First-principles data

When a freestanding HfO2 membrane with (111) faces and 5 cation layers, derived from the polar oIII polymorph (Pca2_1) (polar along c, each face carrying 4 × 2 F in place of 4 O per 45 Å²) is calculated with r2SCAN+rVV10 (remark: not checked against measurements; includes the effect of the field from its faces' net charge), the excess stress per surface in the direction of the 7.11 Å cell edge (positive values tensile) is 0.46 N/m, the surface excess stress per side of the slab, at right angles to the 7.11 Å cell axis (negative if compressive) is -0.14 N/m and the absolute in-plane excess shear stress per surface parallel to the 7.11 Å cell edge is 0.22 N/m.